r2SCAN with HSE06 band edges gives N on O's site in BaCu2O2 (space group I41/amd) a transition level ε(0/1-) measured from the VBM of 1.49 eV and a transition level ε(0/1-) measured down from the CBM of 1.09 eV.
r²SCAN gives RuCa3O6 (10-11) (space group R-3, rhombohedral) (outermost layer O, subsurface Ca) a work function φ of 4.59 eV.
r2SCAN+rVV10 predicts that a neutral Te-site vacancy in InCuTe2 (space group I-42d, tetragonal) (under tellurium-rich conditions) has an E_f of 2.24 eV.
HSE gives brownmillerite GaFeCa2O5 (010) (outermost layer a half-occupied layer of O, subsurface Ca, from the bulk band edges) an ionization potential (IP) of 5.20 eV.